First-principles data

PBEsol predicts that the (11-20) surface of BeZn2S2Se (P3m1) (7.5 Å film) has an ionization potential of 5.94 eV.
PBE predicts that a nanosheet of Sn3S5Se (R3) (2 layers) (remark: doubtful) has an ionization potential of 6.65 eV.
rev-vdW-DF2 predicts that a nanosheet of ordered W0.5Mo0.5O3 (Pmn21) (1 layer) (remark: doubtful) has an ionization potential of 8.40 eV.
revPBE+D3 gives the Mg3P2 (111) surface (Pn-3m) (13.8 Å film) an ionization potential of 3.82 eV.
PBE predicts that the Li2HCl (11-20) surface (R-3m) (11.6 Å film) has an ionization potential of 5.58 eV.
PBE+D3(BJ) gives a sheet of ScSbSe2Te (R3m) (1 layer) (remark: doubtful) an ionization potential of 5.13 eV.
PBEsol predicts that the Ta2O5 (010) surface (Pmmn) (13.0 Å film) has an ionization potential of 5.63 eV.
RPBE gives the CsKS (110) surface (F-43m) (8.2 Å film) an ionization potential of 2.57 eV.
r²SCAN+D3(BJ) predicts that a nanosheet of Sn2GeS2Se4 (Cm) (2 layers) (remark: doubtful) has an ionization potential of 5.95 eV.
PBEsol gives the ordered Cs0.5Rb0.5CuO2 (010) surface (Amm2) (10.2 Å film) an ionization potential of 3.50 eV.
LDA gives a nanosheet of Hf2TiSnS8 (P2/m) (2 layers) an ionization potential of 6.49 eV.
PBE gives the ordered Hf0.5Zr0.5O2 (001) surface (P21) (15.8 Å film) an ionization potential of 4.54 eV.
PBE predicts that the monoclinic ZrO2 (001) surface (10.4 Å film) has an ionization potential of 7.01 eV.
LDA predicts that a nanosheet of BiSc3SeTe5 (Cm) (2 layers) (remark: doubtful) has an ionization potential of 4.71 eV.
PBEsol gives the wurtzite InSb (11-20) surface (6.9 Å film) an ionization potential of 4.94 eV. Measurements on InSb (F-43m) find an ionisation energy of 4.8 eV (photoemission threshold).
PBE gives a (110) slab of orthorhombic tridymite (SiO2) (C2221) (13.1 Å film) an ionization potential of 6.54 eV. In the lab, SiO2 (amorphous) shows an ionisation energy of 9.4 eV.